Task: estimate the LDA result for Mn substituting for Cd (site 1 of 2) in MgCd3Te4 [Pmm2] (1 in 12) (remark: doubtful: it includes the strain energy of another functional's geometry).
Answer: substitutional energy 1.41 eV

Task: estimate the r2SCAN result for Li replacing Au in Ba-Au-Ga compound Ba₅Au₂Ga [Fmmm] (1 in 8) (remark: doubtful: it includes the strain energy of another functional's geometry).
Answer: substitutional energy 1.87 eV

Task: estimate the PBEsol result for a neutral interstitial O atom in bismuth selenide [R3̄c] (30-atom cell).
Answer: largest host-atom relaxation distance 0.635 Å

Task: estimate the PET-OMat-S+D3(BJ) (machine-learned potential) result for a neutral Sb vacancy (site 2 of 3) in Ga6PAs2Sb3 [Cm] (36-atom cell, from the pure elements).
Answer: formation energy E_f 2.45 eV

Task: estimate the HSE06 result for Ba2Pt6SiAs [R-3m] (remark: doubtful: it includes the strain energy of another functional's geometry).
Answer: formation energy from the elements -0.87 eV/atom

Q: What does r2SCAN give for the Mo-Pd-Cu-Ag compound Mo₂Pd₁₀Cu₃Ag [Amm2]?
A: The average bond length from Cu to its 12 closest atoms is 2.724 Å.

Q: What does HSE06 give for Li₂RbAsCl₆ [R3̄]?
A: The electron effective mass m* is 1.09 m_0.

Q: What does r2SCAN+D3(BJ) give for vanadium replacing Zn in stannite-type ZnCu₂GeTe₄ (1 in 5) (remark: doubtful: the moment doesn't fit the electron count, so bands are partly filled on this k-mesh)?
A: The net spin magnetisation per cell is 2.25 Bohr magnetons and the largest on-site spin moment is 2.321 Bohr magnetons.

Task: estimate the PBEsol result for Al replacing Fe (15-fold site) in xifengite (Fe₅Si₃) (1 in 20).
Answer: substitutional energy 0.03 eV

Q: What does PBEsol give for Te replacing Cl in CuAgRb₂Br₄Cl₂ [I4/mmm] (1 in 8)?
A: The mean distance between the dopant and its 2 nearest neighbours is 2.673 Å and the change in cell volume per atom is 8.854 %.

Q: What does HISS+SOC give for the (010) surface of Hf2Ni2AlSb [I-42d] (10.5 Å film)?
A: The VBM depth below vacuum is 4.14 eV.

Task: estimate the PBEsol result for Ta replacing In in Ni3Sn-type InNi₃ (1 in 6).
Answer: substitutional energy -1.33 eV